{"compound": "Cu2SiO3", "space_group": "Cmc21", "method": "DFT-PBE", "lowest optical phonon at the zone centre (negative if imaginary) [cm⁻¹]": 65.23}
{"compound": "Hg4ZnS2Te3", "space_group": "R3m", "method": "Stillinger-Weber (force field)", "elastic constant C44 [GPa]": 16.35, "Poisson's ratio (Hill average)": 0.351, "longitudinal speed of sound in a polycrystal [km/s]": 3.106, "transverse speed of sound in a polycrystal [km/s]": 1.486, "elastic Debye temperature [K]": 162.2}